First-principles data

## monoclinic Cl10 Hf1 Mo3 (#12)
r²SCAN+rVV10 results
formation energy from the elements: -1.53 eV per atom

## cubic Cu3 Nb1 O6 (#206)
r²SCAN results
formation energy from the elements: -1.38 eV per atom

## orthorhombic Mg4 Ni1 O5 (#40)
r²SCAN+U results
formation energy from the elements: -2.62 eV per atom

## tetragonal Al2 O6 Sr1 Th1 (#125)
r²SCAN results
formation energy from the elements: -3.56 eV per atom

## trigonal Cs3 Mo2 O24 S6 Tl1 (#147)
r²SCAN+U results
formation energy from the elements: -1.78 eV per atom

## InSeCl (P21/c)
r²SCAN+rVV10 results
formation energy from the elements: -1.04 eV per atom

## Cd5Se4S (P3m1)
r²SCAN+rVV10 results
formation energy from the elements: -0.73 eV per atom

## trigonal Cl6 Na2 V1 (#147)
r²SCAN+rVV10 results
formation energy from the elements: -1.74 eV per atom